Computed values

Formula; Symmetry; Case; Functional; Average volume per atom [Å3/atom]
V₂NbTa₃N₆; No. 150; +0.8% isotropic strain within the (0001) plane; PET-OMat-S (machine-learned potential); 11.0